| Crystal | Space group | Case | Method | Result |
|---|---|---|---|---|
| ScB3N4 | P-43m | - | r²SCAN | volume 7.8 Å3/atom |
| C6H8Cl2N2Pd | P2/c | -1% biaxial strain in the (010) plane | BEEF-vdW | computed Eg 1.24 eV |
| orthorhombic InTaO₄ | Cmcm | - | HSE | computed smallest valence-to-conduction band gap at the same k-point 5.023 eV; shear modulus (VRH average) 38.59 GPa; aggregate Young's modulus Y (VRH) 99.16 GPa; Poisson's ratio (Voigt–Reuss–Hill average) 0.285; longitudinal sound velocity vl (polycrystalline) 4.389 km s⁻¹; isotropic aggregate VS 2.408 km s⁻¹ |
| BaRuPF | P4/nmm | - | PET-MAD-S 1.6 (machine-learned potential) | shear modulus (VRH average) 42.57 GPa; aggregate Young's modulus Y (VRH) 106.8 GPa; elastic stiffness coefficient c11 146.5 GPa; elastic stiffness coefficient c12 48.18 GPa; elastic stiffness coefficient c13 41.73 GPa; elastic stiffness coefficient c33 104.4 GPa |